DFT results

[DFT-r2SCAN] TaTiAl2 (I4/mmm) (remark: doubtful: it includes the strain energy of another functional's geometry): energy of formation = -0.39 eV/atom